rhombohedral ZnCdSi2S6 in No. 146 by DFT-PBE -> electron band mass 0.58 mₑ